With PBEsol, we obtain for monoclinic Ba<sub>2</sub>BiSbO<sub>6</sub> an ε<sub>s</sub> of 30.
With PBEsol, we obtain for VFeRhPt [Pmmm] (+0.5% uniaxial strain along [001]) (remark: doubtful; without LO-TO splitting) an ω<sub>max</sub>(Γ) of 230 1/cm.